Simulation summary

Q: What does r2SCAN give for a 2D form of In₂Ga₂Te₃Se?
A: The mixing energy relative to isostructural InGaSe₂ and InGaTe₂ sheets is -4.746 meV/atom.